Simulation summary

A 2D sheet of ZrTiSe4 (space group P2/m) (3 layers) was studied in PBE+D3(BJ), where its Fermi-level density of states equals 0.162 states/eV per atom.